{"formula": "diamond cubic Si", "sg": "Fd-3m", "case": "S on Si's site next to interstitial Cl, charge 0, spin 1/2, about Cs symmetry, nucleus: Si with 4 Si at 2.35 to 2.36 Å, 5.57 Å from the atom with the most spin", "xc": "r²SCAN on HSE06 geometries", "remark": "the isotropic part lacks core polarization", "A_iso(²⁹Si) [MHz]": -38.8, "²⁹Si anisotropic hyperfine parameter b (with A∥ = a + 2b) [MHz]": -1.99}
{"formula": "3C-silicon carbide", "case": "O substitutional on C (O_C), 3C polytype, charge +1, spin 1/2, about Td symmetry, nucleus: Si with 3 C at 1.84 Å and 1 O at 2.02 Å, with the most spin, mean of 4 alike", "xc": "PBEsol on HSE06 geometries", "remark": "the cell is far too small for this state; the isotropic part lacks core polarization", "A_iso(²⁹Si) [MHz]": -7.16, "²⁹Si anisotropic hyperfine parameter b (with A∥ = a + 2b) [MHz]": -4.76}
{"formula": "beta-silicon nitride", "sg": "P6₃/m", "case": "Ge substitutional on Si next to interstitial H (Ge_Si–Hᵢ), charge 0, spin 1/2, about Cs symmetry, nucleus: Si with 4 N at 1.71 to 1.74 Å, 2.91 Å from the atom with the most spin, mean of 2 alike", "xc": "HSE06", "remark": "this charge is never the stable one; the isotropic part lacks core polarization", "A_iso(²⁹Si) [MHz]": 4.81, "²⁹Si anisotropic hyperfine parameter b (with A∥ = a + 2b) [MHz]": -0.47}
{"formula": "alpha-quartz SiO2", "sg": "P3221", "case": "F on O's site next to interstitial F, charge -1, spin 1/2, about C1 symmetry, nucleus: Si with 3 O at 1.63 to 1.65 Å, with the most spin", "xc": "r²SCAN on HSE06 geometries", "remark": "this charge is never the stable one; the isotropic part lacks core polarization", "A_iso(²⁹Si) [MHz]": -1252, "²⁹Si anisotropic hyperfine parameter b (with A∥ = a + 2b) [MHz]": -53.5}